Calculated properties

- bixbyite indium sesquioxide, H in an interstitial position neighboring N incorporated on the O sublattice, net magnetization 1 μB (q = +3), 0 μB (q = +2), metastable geometry for q = +3: HISS (remark: it has rearranged away from the named sites; one charge is never the lowest (negative U); the pair isn't bound at some charges; this method missed its lab check) (3+/2+) CTL above the VBM 1.09 eV, (3+/2+) CTL below the CBM 2.46 eV
- Al₂SbAs (space group P-4m2), Br incorporated on the As sublattice, chemically ordered alloy: hybrid DFT (HSE06) (remark: spin-orbit coupling matters here, and is left out; a less sure level; may be too deep) (2+/+) CTL above the VBM 1.14 eV, (2+/+) CTL below the CBM 0.21 eV
- freestanding 1T-HfS₂ monolayer with one Sn adatom: r2SCAN+rVV10 (remark: a carrier spreads over the cell; such values missed their lab check) (2+/+) CTL above the VBM 0.99 eV, (2+/+) CTL below the CBM 0.64 eV, defect level ε(+2/+1) with respect to the vacuum level -5.72 eV, (+/0) CTL above the VBM 1.35 eV, donor ionization energy (+/0) 0.28 eV, defect level ε(+1/0) with respect to the vacuum level -5.36 eV
- AlIn₃As₄ (space group P-43m), Au incorporated on the In sublattice, chemically ordered alloy: hybrid DFT (HSE06) (remark: spin-orbit coupling matters here, and is left out; less sure for a partly filled d or f shell; a charge may not be stable) (-/2-) CTL above the VBM 0.97 eV, (-/2-) CTL below the CBM 0.06 eV
- tetragonal strontium titanium oxide (space group I4/mcm), Cr incorporated on the Ti sublattice, total spin moment of 0 μB in the +2 charge state and 1 μB in the +1 charge state: DFT (r2SCAN) (remark: the same atoms are lower as another defect; depends on the cell's size; the host itself traps this carrier about as well; may include a distortion of the host itself; this method missed its lab check) (2+/+) CTL above the VBM 0.45 eV, (2+/+) CTL below the CBM 1.86 eV
- cubic Y2O3 (space group Ia-3), interstitial O, net spin 1 μB at charge +1 and 0 μB at charge 0: DD-r2SCAN (+/0) CTL above the VBM 1.43 eV, donor ionization energy (+/0) 5.39 eV
- molybdenum interstitial in amorphous Na₂Si₂O₅, most stable site in each amorphous cell, cell-averaged: HSE06 on r2SCAN geometries (remark: not checked against measurements; a learned potential made the glass) (3+/2+) CTL above the VBM 2.45 eV, (2+/+) CTL above the VBM 3.69 eV, (+/0) CTL above the VBM 3.87 eV
- diamond cubic Si (space group Fd-3m), Se on Si's site next to a vacancy of Si, in its lowest form at each charge: DD-r2SCAN (remark: the spin is unsure) (+/0) CTL above the VBM 0.51 eV, pressure derivative of the (+1/0) level position above the valence-band maximum 5 meV/GPa, pressure dependence of the (+1/0) level depth below EC, d(EC − ET)/dP -22 meV/GPa
- orthorhombic yttrium trifluoride (space group Pnma), C incorporated on the Y sublattice: G0W0 from r2SCAN + r2SCAN relaxation energies (remark: an unsure finite-size correction; the host's gap may be too narrow; not converged with the cell's size; not checked against measurements) (4-/5-) CTL above the VBM 9.86 eV
- diamond-cubic Ge (space group Fd-3m), As on Ge's site next to P on Ge's site, net spin 1 μB at charge +1 and 0 μB at charge 0, in a metastable form at charge 0: DFT (r2SCAN) (remark: the pair isn't bound at some charges; this method missed its lab check) (+/0) CTL above the VBM 0.25 eV, donor ionization energy (+/0) 0.20 eV
- rhombohedral barium titanium oxide (space group R3m), P in an interstitial position: hybrid DFT (HSE06) (remark: a lower state may be missing; the host's gap is unsure; this method missed its lab check) (3+/2+) CTL above the VBM 3.60 eV, (3+/2+) CTL below the CBM 0.56 eV, (2+/-) CTL above the VBM 3.74 eV, (2+/-) CTL below the CBM 0.42 eV
- rhombohedral lanthanum aluminum oxide (space group R-3c), Fe in an interstitial position: r2SCAN with HSE06 band edges (remark: a lower state may be missing; less sure for a partly filled d or f shell; r2SCAN misplaces the host's 4f levels; the host's gap may be too narrow) (3+/2+) CTL above the VBM 1.75 eV, (3+/2+) CTL below the CBM 3.57 eV, (2+/+) CTL above the VBM 2.85 eV, (2+/+) CTL below the CBM 2.47 eV, (+/0) CTL above the VBM 3.52 eV, donor ionization energy (+/0) 1.79 eV